Calculated properties

We ran LAK on r²SCAN geometries on an O atom (bonded to 1 In and 4 Zn; 2.67 Å from the defect) at an O vacancy holding one H (charge +1; as H on metal; the missing O was bonded to 3 Zn; nearest metals Zn at 1.7 Å, Zn at 1.8 Å, Zn at 2.7 Å, Zn at 2.9 Å and Zn at 3.2 Å) in amorphous In-Zn oxide (In:Zn = 1:2) (remark: such values missed their lab check; a learned potential made the glass) and found that its ¹⁷O quadrupole coupling constant (C_Q) is -1.55 MHz.

We ran DFT-HSE06 on O-deficient site (V_O) with added N close to the a-HfO$_{2}$/a-SiO$_{2}$ interface (0.8 Å into the amorphous SiO2 from interface 1) (remark: one site in one model) and found that its net spin moment of the cell at charge 0 is 1 Bohr magnetons, its minimum bond length at the N atom (N–Si bond), charge state 0 is 1.736 Å, its atomic charge of N in the intrinsic atomic orbital basis, charge state 0 is -0.75 e and its Hirshfeld spin on the main spin-bearing atom, N, q = 0 is 0.72 Bohr magnetons.

We ran PBEsol ΔSCF on r²SCAN+rVV10 geometries on a Cl atom (bonded to Ta) of intact adsorbed TaCl5 on Ru(0001) (clean surface) (coverage 0.99 per nm²) (remark: not checked against measurements; a charge-transfer final state, so the main line may lie higher) and found that its ΔE$_{B}$(Cl 2p3/2) + Φ(adsorbate-free surface), relative to the average over 5 Cl bonded to Ta in gaseous TaCl$_{5}$ is -2.97 eV.

When a Zn atom (bonded to 4 O; 3.91 Å from the defect) at an O vacancy (charge 0; the missing O was bonded to 1 In and 2 Ga; nearest metals In at 1.6 Å, Ga at 1.7 Å, Ga at 2.2 Å, Zn at 3.4 Å and Zn at 3.5 Å) in a-InGaZnO (In:Ga:Zn = 2:1:1) is calculated with DFT-r2SCAN (remark: such values missed their lab check; a learned potential made the glass), the C_Q(⁶⁷Zn) is -18.8 MHz and the asymmetry parameter of the nuclear quadrupole interaction is 0.35.